Computed values

r2SCAN gives the (001) surface plane of ordered NiGe₀.₇₅Si₀.₂₅ (P2₁/m) (top layer Ge, then Ni, Ni and Si) a surface relaxation Δz of the outer Ge atoms (relative to the slab center, outward positive) of -0.08 Å. r2SCAN gives the (112̄0) surface plane of SnPd₃Mg₂ (P3̄m1) (top layer SnPd3Mg2, then SnPd3Mg2) a surface relaxation Δz of the outer Mg atoms (relative to the slab center, outward positive) of 0.05 Å, a surface relaxation Δz of the outer Pd atoms (relative to the slab center, outward positive) of -0.17 Å and a surface relaxation Δz of the outer Sn atoms (relative to the slab center, outward positive) of 0.14 Å. r2SCAN predicts that the (010) surface plane of GaMgF₅ (C222₁) (top layer half a layer of F, then Ga) has a surface relaxation Δz of the outer F atoms (relative to the slab center, outward positive) of 0.30 Å. r2SCAN predicts that the (100) surface plane of monoclinic CuF₂ (P2₁/c) (top layer F, then Cu) has a surface relaxation Δz of the outer F atoms (relative to the slab center, outward positive) of -0.04 Å. r2SCAN predicts that the (101̄0) surface plane of ZnMgLa (P6̄2m) (top layer La, then Zn) has a surface relaxation Δz of the outer La atoms (relative to the slab center, outward positive) of -0.16 Å. r2SCAN+rVV10 gives the (0001) surface plane of Ba₄O₃ (R3̄m) (top layer Ba, then O) a surface relaxation Δz of the outer Ba atoms (relative to the slab center, outward positive) of 0.00 Å. r2SCAN+U gives the (001) surface plane of FeNa₄O₄ (P1̄) (top layer Na, then O) a surface relaxation Δz of the outer Na atoms (relative to the slab center, outward positive) of -0.42 Å. r2SCAN predicts that the (101) surface plane of α-WO₃ (P4/nmm) (top layer half a layer of O, then O) has a surface relaxation Δz of the outer O atoms (relative to the slab center, outward positive) of 0.27 Å.